Calculated properties

## Cu2PbTe3 (Imm2)
DFT (PBEsol) results
frequency of the lowest Γ-point optical mode (negative values denote imaginary frequencies): 32.62 cm-1